Calculated properties

Task: estimate the DFT (r2SCAN) result for Rb2PdF5 (P4/mmm) (7.5 GPa) (remark: without LO-TO splitting).
Answer: top zone-centre optical mode 590 cm⁻¹

Task: estimate the DFT (r2SCAN) result for K2TaNbO6 (R3).
Answer: maximum phonon frequency at Γ (simulation cell) 789.3 cm⁻¹ and ΔH_mix relative to KNbO3 (R-3) and KTaO3 (R-3) 1.097 meV per atom

Task: estimate the DFT (r2SCAN) result for L21 TaCo2Al.
Answer: net magnetization 0.50 μB per atom
As measured, TaCo2Al (Fm-3m) has a saturation moment per atom of 0.375 μB (L2_1).

Task: estimate the PET-OMAD-S (machine-learned potential) result for Ba2SrB2O6 (R-3m).
Answer: C44 25.72 GPa, polycrystalline Poisson's ratio ν (Hill average) 0.313, longitudinal sound velocity v_l (polycrystalline) 5.062 km/s, S-wave velocity of the polycrystalline material 2.642 km/s and θ_D from the mean sound velocity 359.1 K

Task: estimate the MACE-MPA-0 (machine-learned potential) result for Ca2ZnO3 (Immm).
Answer: atomic volume 12.8 Å³/atom

Task: estimate the MACE-MPA-0 (machine-learned potential) result for Ni2In3 (P-3m1) (-1.6% [11-20] uniaxial strain).
Answer: E(ε) − E(0) 1.575 meV per atom and longitudinal stress in uniaxial tension (+) or compression (−) -1.722 GPa

Task: estimate the DFT (r2SCAN) result for Ti3Au (P4/mmm) (+1% biaxial strain parallel to (001)).
Answer: electronic DOS in a window of about ±0.2 eV centered on the Fermi energy 0.967 states/eV per atom, Fermi velocity averaged over the Fermi surface 2.149 10⁵ m/s, E(ε) − E(0) 1.021 meV per atom and average of the two in-plane principal stresses (tension taken as positive) 0.809 GPa

Task: estimate the optB88-vdW result for AgAl2O3Cl (Cm).
Answer: calculated minimum vertical band gap 1.819 eV

Q: What does rVV10 give for HfVI6 (C2/m) (+0.75% biaxial strain in the (0001) plane)?
A: The atomic volume is 37.4 Å³/atom.

Task: estimate the hybrid DFT (HSE06) result for GeSi3 (P-4m2) (-0.75% biaxial strain in the (001) plane).
Answer: calculated bandgap 0.88 eV

Q: What does DFT (r2SCAN) give for Sc3Co2Sn (P4/mmm) (remark: doubtful: it relaxed to a cell whose proportions differ from the given one's by over 8%)?
A: The electronic DOS in a window of about ±0.4 eV centered on the Fermi energy is 0.346 states/eV per atom, the degree of spin polarisation around E_F is 36.26 %, the maximum phonon frequency at Γ (simulation cell) is 280.8 cm⁻¹ and the largest atomic spin magnetic moment is 1.474 μ_B.

Task: estimate the hybrid DFT (HSE06) result for RbNaTa2O6 (Fm-3m) (in the KNaTa2O6 lattice).
Answer: calculated bandgap 3.59 eV